{"compound": "LuLaN₂(1 1 0) surface", "space_group": "P4/mmm", "system": "thickness t = 12.4 Å", "method": "PBE", "remark": "doubtful: the k-points may have missed a band edge, or a crossing of bands", "IP [eV]": 2.57}
{"compound": "SnTiSe₄", "space_group": "P2/m", "method": "PBE+D3(BJ)", "ΔHf [eV/atom]": -0.68}
{"compound": "Hf₂ScC₃", "space_group": "P3̄m1", "method": "PBEsol", "lattice constant a [angstrom]": 3.268, "unit-cell edge length c [angstrom]": 8.000}
{"compound": "SnPb₅S₄Se₂", "space_group": "P1̄", "method": "PBE", "lattice constant a [angstrom]": 4.282, "lattice parameter b [angstrom]": 7.414, "unit-cell edge length c [angstrom]": 11.32}
{"compound": "InGa3As3Sb", "space_group": "Cm", "system": "C substituting for As (next to 2 Ga and 2 In), 5.56% C", "method": "r²SCAN", "calculated electronic gap between occupied and empty levels [eV]": 0.000}
{"compound": "ordered Hf₀.₅Ti₀.₅Si", "space_group": "P2₁/m", "method": "optB86b-vdW", "N(E) within ~0.2 eV of EF [states/eV per atom]": 0.281}
{"compound": "Ti₂Hf(1 0 0) surface", "space_group": "C2/m", "system": "thickness t = 5.3 Å", "method": "PBE", "surface energy [J/m²]": 2.00}
{"compound": "ordered Cd₀.₂₅Mg₀.₇₅S₀.₇₅Te₀.₂₅", "space_group": "P3m1", "system": "neutral missing S atom (next to 3 Cd and 1 Mg), 32-atom supercell, elemental reference states", "method": "r²SCAN", "E_f [eV]": 3.54}
{"compound": "Sn₃HfO₈", "space_group": "Immm", "method": "PBE", "ΔHf [eV/atom]": -2.02}
{"compound": "Mg2HgZn2Te5", "space_group": "R3m", "system": "(11-20) surface, 6.8 Å film", "method": "PBE", "surface energy [J/m²]": 0.24}
{"compound": "AlGaInP₃", "space_group": "Imm2", "method": "r²SCAN", "remark": "doubtful: it includes the strain energy of another functional's geometry", "ΔHf [eV/atom]": -0.52}
{"compound": "ordered LiTa₀.₅Nb₀.₅O₃", "space_group": "R3", "system": "W dopant on a Nb site, 1 out of 4", "method": "LDA", "remark": "doubtful: it includes the strain energy of another functional's geometry", "substitution energy [eV]": 2.50}
{"compound": "rock-salt silver chloride", "method": "PBEsol", "ΔHf [eV/atom]": -0.42, "experiment": "formation enthalpy = -127.1 kJ/mol (chlorargyrite, 298.15 K)"}
{"compound": "ruthenium (Ru)", "space_group": "Fm3̄m", "system": "(1 1 1) surface, thickness t = 4.4 Å", "method": "r²SCAN", "workfunction [eV]": 5.06, "experiment": "Ru (hcp, P63/mmc): work function = 4.71 eV (298 K)"}
{"compound": "zirconium silicate (ZrSiO₄)", "space_group": "Pmc2₁", "method": "rev-vdW-DF2", "effective mass of electrons [m_e]": 1.47}
{"compound": "ordered CdTe₀.₇₅S₀.₂₅", "space_group": "P4̄3m", "method": "Stillinger-Weber (force field)", "Debye temperature from elastic constants [K]": 212.4}